First-principles data

* VHf<sub>3</sub>Se<sub>8</sub> in No. 12: r²SCAN+rVV10 (remark: doubtful) ΔH<sub>f</sub> -1.31 eV/atom
* BiSbSe3 in R3m: PBE+D3(BJ) a-axis length 4.085 Å, length of lattice vector c 28.23 Å, ρ<sub>calc</sub> 6.932 g/cm^3, average nearest-neighbor distance ⟨d<sub>NN</sub>⟩ 2.865 Å, avg. interlayer spacing 9.409 Å
* Be<sub>4</sub>SeS<sub>3</sub> in No. 215: DFT (PBEsol) volume 14.8 Å³ per atom
* Al<sub>6</sub>Cu<sub>2</sub>AgCo(11-20) slab in No. 156, t<sub>film</sub> = 6.2 Å: DFT (PBEsol) γ<sub>surf</sub> 1.39 J/m2
* Al<sub>5</sub>Zn<sub>2</sub>(100) slab in No. 12, t<sub>film</sub> = 9.4 Å: DFT (PBE) density of electronic states g(E) within roughly 0.2 eV on either side of the Fermi level 0.431 states/eV per atom
* BiS<sub>2</sub>(001) slab in No. 12, t<sub>film</sub> = 13.2 Å: PET-MAD-S 1.6 (machine-learned potential) γ<sub>surf</sub> 0.16 J/m2
* MoWC(001) slab in No. 14, t<sub>film</sub> = 12.2 Å: PET-MAD-S 1.6 (machine-learned potential) γ<sub>surf</sub> 3.30 J/m2
* face-centered cubic Ti(110) slab, t<sub>film</sub> = 5.7 Å: DFT (PBEsol) density of electronic states g(E) within roughly 0.2 eV on either side of the Fermi level 1.833 states/eV per atom
* NbZrSrBaO<sub>6</sub> in No. 216, neutral antisite strontium on the barium sublattice, 40-atom supercell, elemental reference states: PET-OMAD-S (machine-learned potential) defect formation enthalpy ΔH<sub>f</sub> 0.10 eV
* ZrTiP2Cl2 in #6, two-dimensional crystal, 1 ML: HSE06 hybrid DFT (remark: doubtful) electron affinity χ 4.49 eV
* InGa2N3 in P3m1, Mn substituting for Ga (site 1 of 4), 1 in 12: DFT (PBE) (remark: doubtful: the moment doesn't fit the electron count, so bands are partly filled on this k-mesh) net μ<sub>spin</sub> per cell 3.887 Bohr magnetons, maximum site-projected spin moment 3.551 Bohr magnetons
* SiGe<sub>3</sub>N<sub>4</sub>O<sub>2</sub> in No. 1: DFT (PBE) volume 13.7 Å³ per atom
* B1 AlN(001) slab, t<sub>film</sub> = 4.0 Å: PBEsol+D3 ionization potential (IP) 5.15 eV [expt.: AlN (P63mc): ionisation energy 9.5 eV (air-exposed epitaxial film, unchanged after sputter and anneal, synchrotron ARUPS)]
* MnCrO<sub>4</sub> in No. 65, neutral vacancy on the manganese sublattice, 24-atom supercell, elemental reference states: r2SCAN meta-GGA (remark: doubtful: it includes the strain energy of another functional's geometry) defect formation enthalpy ΔH<sub>f</sub> 8.80 eV
* Ga<sub>4</sub>Ti<sub>2</sub>Y in No. 139, substitutional aluminum impurity at the gallium site, 1 of 16 replaced: DFT-LDA density of electronic states g(E) within roughly 0.4 eV on either side of the Fermi level 0.783 states/eV per atom
* YSc2In2N5 in Imm2, (010) surface, 4.7 Å film: DFT (PBE) average nearest-neighbor distance ⟨d<sub>NN</sub>⟩ 2.232 Å, geometric slab thickness excluding atomic radii 2.683 Å, minimum nearest-neighbour distance 2.111 Å
* PtCoSi<sub>2</sub>(001) slab in No. 4, t<sub>film</sub> = 9.4 Å: DFT (PBE) work function 5.05 eV
* In2AlAs2Sb in Imm2, (010) surface, 8.7 Å film: SevenNet-0+D3(BJ) (machine-learned potential) γ<sub>surf</sub> 0.61 J/m2
* BiSbS3 in P21/m, sheet, 2 layers: LDA (VWN) (remark: doubtful) hole effective mass (harmonic mean over directions) 1.515 m0
* Sr<sub>3</sub>P<sub>4</sub>(010) slab in No. 43, t<sub>film</sub> = 8.6 Å: r2SCAN meta-GGA ionization potential (IP) 3.24 eV
* Ga<sub>2</sub>CrNb<sub>5</sub> in No. 115: PET-OMat-S (machine-learned potential) ΔH<sub>f</sub> -0.10 eV/atom
* NiCoSi<sub>2</sub>(010) slab in No. 31, t<sub>film</sub> = 10.3 Å: PET-OMat-S (machine-learned potential) γ<sub>surf</sub> 2.36 J/m2
* wurtzite MgTe in P63mc, (10-10) surface, 11.9 Å film: DFT (PBEsol) average nearest-neighbor distance ⟨d<sub>NN</sub>⟩ 2.740 Å, geometric slab thickness excluding atomic radii 9.757 Å, minimum nearest-neighbour distance 2.669 Å
* InZnNiLu in No. 216: PET-OMat-S (machine-learned potential) (remark: without LO-TO splitting) highest phonon wavenumber at q = 0 (without LO–TO splitting) 163 1/cm
* Al<sub>4</sub>Sr(100) slab in No. 139, t<sub>film</sub> = 11.0 Å: DFT-LDA density of electronic states g(E) within roughly 0.2 eV on either side of the Fermi level 0.408 states/eV per atom
* SnSSe in No. 10, 2D sheet, 1L: PBE+D3(BJ) electron affinity χ 5.28 eV
* gamma-TiCu in P4/nmm: DFT (PBE) density of electronic states g(E) within roughly 0.2 eV on either side of the Fermi level 0.624 states/eV per atom, average Fermi velocity 3.779 10⁵ m/s
* Al3NP2 in P3m1, (11-20) surface, 5.4 Å film: PBE+D3(BJ) ionization potential (IP) 5.50 eV
* ZnMgO<sub>2</sub>(11-20) slab in No. 160, t<sub>film</sub> = 9.8 Å: DFT (PBE) ionization potential (IP) 5.55 eV
* Au<sub>3</sub>Pd<sub>2</sub>(100) slab in No. 12, t<sub>film</sub> = 8.1 Å: rev-vdW-DF2 (remark: doubtful: it includes the strain energy of another functional's geometry) γ<sub>surf</sub> 1.61 J/m2
* CuNi3, (111) film, about 8 Å thick, with Co for the outermost Cu: r2SCAN meta-GGA net magnetic moment μ 0.77 Bohr magnetons per atom
* VInO<sub>3</sub> in No. 155: PW91 density of electronic states g(E) within roughly 0.4 eV on either side of the Fermi level 0.450 states/eV per atom, spin polarisation in the vicinity of the Fermi level 98.23 %, maximum site-projected spin moment 1.864 Bohr magnetons